DFT results

Ca$_{2}$Ti$_{2}$SnSiO$_{10}$ [C2] / r2SCAN+D3(BJ) / atomic volume 12.2 A^3/atom